Calculated properties

- PtSnBi3 in C2/m, #12: r2SCAN+rVV10 real dielectric function ε1(633 nm) -8.3, imaginary relative permittivity (2nk) at 633 nm 36
- HfNiRhCu in Pmmm, #47: r2SCAN real dielectric function ε1(633 nm) 16, imaginary relative permittivity (2nk) at 633 nm 45
- BaPtIn6 in P4/mmm: r2SCAN real dielectric function ε1(633 nm) -1.8, imaginary relative permittivity (2nk) at 633 nm 24
- Ti3Co2Ga in P4/mmm, #123: r2SCAN real dielectric function ε1(633 nm) 10, imaginary relative permittivity (2nk) at 633 nm 21
- Sc3O2N in Immm, #71: r2SCAN real dielectric function ε1(633 nm) -7.7, imaginary relative permittivity (2nk) at 633 nm 1.8
- V2Cr2Al in R-3m, #166: r2SCAN real dielectric function ε1(633 nm) 21, imaginary relative permittivity (2nk) at 633 nm 26
- Hf2Rh5GaB2 in P4/mbm, #127: r2SCAN real dielectric function ε1(633 nm) 5.8, imaginary relative permittivity (2nk) at 633 nm 20
- RhSn4 in I41/acd, #142: r2SCAN real dielectric function ε1(633 nm) -1.7, imaginary relative permittivity (2nk) at 633 nm 32